According to AMSET without the carriers' screening of phonons (r2SCAN's bands fitted to HSE06's, with spin-orbit coupling), As2Te2Se (P21) (temperature: 600, bands: hse06, carriers: electrons, doping: 19) has an AMSET-calculated electron mobility μe at 600 K of 46 cm2/V·s, a μe (AMSET, 600 K, second-best axis) of 46 cm2/V·s, a POP share of the total electron scattering rate at 600 K (pure crystal) of 92 %, an intrinsic electron–polar-phonon scattering rate at 600 K of 64.1 per ps, a μn from AMSET at 600 K and 10¹⁹ electrons/cm³ of 39 cm2/V·s and an electrical conductivity σ calculated with AMSET for 10¹⁹ cm⁻³ electron doping at 600 K of 63 S/cm.